- cubic Mg$_3$CdSe$_4$ (space group P$\bar{4}$3m): DFT (PBEsol) mean atomic volume 26.6 A^3/atom
- CdZnS2 (space group Pmn21): PET-OMat-S+D3(BJ) (machine-learned potential) mean atomic volume 22.1 A^3/atom
- tetragonal LaVO$_4$: hybrid DFT (HSE06) formation energy from the elements -3.21 eV/atom
- Mg2AgInS4 (space group I-42m), Bi substituting for S, 12.5% Bi: r²SCAN+D4 total spin magnetic moment of the cell 1 μB, maximum spin magnetic moment on a single atom 0.311 μB